Simulation summary

HSE06 hybrid DFT run on MgCd₂BeSSe₃ (Pm) finished: theoretical bandgap energy = 2.10 eV
r²SCAN+D3(BJ) run on barium calcium palladium oxide BaCaPd₂O₆ (Amm2) finished: theoretical bandgap energy = 0.80 eV
evGW@r²SCAN run on ordered In₀.₇₅Al₀.₂₅As (Pmm2) finished: theoretical bandgap energy = 0.84 eV
GLLB-SC run on scandium calcium bismuth oxide ScCa₂BiO₆ (R3) finished: theoretical bandgap energy = 4.46 eV
HSE03 run on lead strontium oxide Pb₃SrO₄ (Pm3̄m) finished: theoretical bandgap energy = 0.00 eV
HSE06 hybrid DFT run on AlB₃N₄ (P4̄m2), (001) plane strained biaxially by +3.6% finished: theoretical bandgap energy = 4.39 eV
TASK run on YBiO₂I₂ (P4mm) finished: theoretical bandgap energy = 2.94 eV
HSE06 hybrid DFT run on YCoAl₂ intermetallic (Cmcm), uniaxially strained by +1.5% along [100], zero transverse strain finished: theoretical bandgap energy = 0.00 eV
r2SCAN meta-GGA run on CaSn2Se3 (Immm), +0.75% shear strain between [001] and [010] (remark: doubtful: the cell may not be fully relaxed) finished: theoretical bandgap energy = 0.65 eV
r2SCAN meta-GGA run on lithium magnesium tin sulfide Li₂MgSnS₄ (P2/m) finished: theoretical bandgap energy = 0.94 eV
DFT (PBEsol) run on 4H-ZnS, pressurized to 7.5 GPa finished: theoretical bandgap energy = 2.47 eV [observed: ZnS (4H, P63mc) at ambient pressure: band gap 3.85 eV]
HSE06 hybrid DFT run on Mg₂GeZnO₄ (Pmm2) finished: theoretical bandgap energy = 2.37 eV